Computed values

Within r2SCAN meta-GGA, In5N2PAs2(1 0 0) surface (Imm2, orthorhombic) (7.8 Å film) is found to have a calculated smallest direct gap of 1.020 eV.

HgZnMg2Se4 (Cm, monoclinic) was studied in DFT (PBEsol), where its bulk modulus equals 52 GPa.

Bi8Se5Cl (R3m, rhombohedral) (middle pair) was studied in r2SCAN+D3(BJ), where its interaction energy of the pair (negative for attraction) equals 0.424 eV.

The (010) surface of Rh6NiAl5 (Cmmm) (18.8 Å film) was studied in N12, where its work function equals 4.6 eV.